Calculated properties

tetragonal GeTaY in P4/nmm, Ga dopant on a Ge site, on 1 of 8 sublattice sites by PBEsol → DOS within ~0.4 eV of EF 0.768 states/eV per atom
Sr2CaAu2 in P4/mbm, Cd substituting for Ca, 1 in 6 by LDA → DOS within ~0.4 eV of EF 0.568 states/eV per atom
S3Sb2, neutral S vacancy defect (site 2 of 3) in a sheet, 30 atoms per supercell by LDA → electron affinity χ 4.16 eV
FeIr2Pd in R3m, (11-20) surface, 5.4 Å film by r²SCAN → magnetization M 0.87 μB per atom
triclinic BiCuSe3Sr in P-1, neutral Se vacancy defect (5-fold site), pure-element reservoirs, 36-atom supercell by PET-OMAD-S (machine-learned potential) → defect formation enthalpy ΔHf 2.12 eV
Cu2HgSnSSe3 in Cm, As substituting for Se (site 1 of 2), 1 in 12 by HSE06 → computed occupied-unoccupied gap 0.000 eV
tetragonal AuSi2SrZn(100) surface in I-4m2, 6.4 Å thick by r2SCAN+SOC (remark: doubtful: it includes the strain energy of another functional's geometry) → γ_surf 1.01 J m-2
tetragonal Pd4RhTi5 in P4/mmm, vanadium dopant on a Ti site (site 1 of 3), on 1 of 20 sublattice sites by r²SCAN (remark: doubtful: the cells may be in different spin or electronic states, so their differences needn't come from the stated change) → DOS within ~0.4 eV of EF 0.907 states/eV per atom
InGaAl2P4 in I-4, Cd substituting for Al (site 2 of 2), 1 in 10 by PBEsol → ΔE_sub 1.86 eV
tetragonal AlAu4Sn3Sr2 in P-4m2, neutral Sr vacancy defect, pure-element reservoirs, 30-atom supercell by WC (remark: doubtful: it includes the strain energy of another functional's geometry) → defect formation enthalpy ΔHf 3.91 eV
tetragonal HfPd9Zn2 in P4/mmm, Ag dopant on a Pd site (site 2 of 4), on 1 of 36 sublattice sites by PBEsol → DOS within ~0.4 eV of EF 0.776 states/eV per atom
AgAlSSe in I212121, Mg substituting for Al, 1 in 8 by BEEF-vdW (remark: doubtful) → net spin magnetization integrated over the cell 0.493 μB, largest single-site spin moment (m_max) 0.068 μB
orthorhombic Mn2O8WZr(010) surface in Cmmm, 7.0 Å thick by HSEsol (remark: not the ground state) → largest single-site spin moment (m_max) 3.502 μB
kesterite Cu2GeS4Zn in I-4, Cr dopant on a Ge site, on 1 of 4 sublattice sites by r²SCAN → net spin magnetization integrated over the cell 1.999 μB, largest single-site spin moment (m_max) 2.553 μB
tetragonal PtRh4Ta5(110) surface in P4/mmm, 4.0 Å thick by PET-OMat-S (machine-learned potential) → γ_surf 2.45 J m-2
tetragonal Li2RaS4Si in I-42m by r²SCAN → conduction-band effective mass 0.45 m0
Ti4RhPd in P4/mmm by PBEsol → computed electronic band gap 0.00 eV
monoclinic CoSbSc4 in C2/c, neutral Sc-on-Sb antisite defect, 24 atoms per supercell by r²SCAN → computed occupied-unoccupied gap 0.000 eV
orthorhombic Au8NbTa3 in Immm by r²SCAN → atomic volume 17.1 Å³/atom
KAgCO3 in Pcca, neutral C vacancy, 24-atom cell by HSE06 (remark: doubtful: the result may have an error that comes from the set-up or the analysis) → largest single-site spin moment (m_max) 0.775 μB
In5GaP5Sb in Pmm2, neutral P vacancy (site 4 of 5), 24-atom cell by LDA (remark: doubtful) → net spin magnetization integrated over the cell 0.178 μB, largest single-site spin moment (m_max) 0.036 μB
rhombohedral GeNi2SiTi2 in R3m, Pt dopant on a Ni site (next to 1 Ge, 3 Si and 4 Ti), on 1 of 8 sublattice sites by DD-r2SCANH → computed largest energy gap near the Fermi level 0.773 eV, computed occupied-unoccupied gap 0.773 eV
trigonal Al3Cu2(11-20) surface in P-3m1, 4.1 Å thick by r2SCAN+D4 → γ_surf 1.30 J m-2
BaSrRu2O6 in Imm2 by r²SCAN → formation energy -2.06 eV atom⁻¹